Computed values

formula, case, functional, remark, ¹⁷O quadrupolar coupling constant C_Q [MHz]
amorphous InGaZnO4 generated with a cooling rate of 270 K/ps, "O atom (bonded to 1 In, 1 Ga and 1 Zn; 3.74 Å from the defect) at interstitial H (charge -1; as a hydroxyl; nearest metals Zn at 2.3 Å, In at 2.5 Å, In at 2.6 Å, In at 2.7 Å and In at 2.9 Å)", HSE06 on r2SCAN geometries, "such values missed their lab check; a learned potential made the glass; metals trap two of the electrons, and in HSE06 such forms are almost never as stable as charge +1", 5.17